crystal; space group; theory; energy of formation [eV/atom]; observed
SrB2O4; Pbcn; r2SCAN; -2.92; -
KNdTi2O6; P4/mmm; r2SCAN; -3.25; -
Ba₂Ca₂GeSbF; I4mm, tetragonal; r2SCAN; -1.69; -
BaSc4Au4; P4/nmm; r2SCAN; -0.75; -
Ba2ThN2; P-3m1; r2SCAN+rVV10; -1.14; -
Rb₂H₂TeO₅; P1̄, triclinic; r2SCAN; -1.40; -
calcium sulphate; I4₁/a, tetragonal; r2SCAN; -2.34; CaSO4 (anhydrite, insoluble, Cmcm): formation enthalpy = -342.76 kcal/mol
ScOs2SiC; Cmcm; r2SCAN; -0.47; -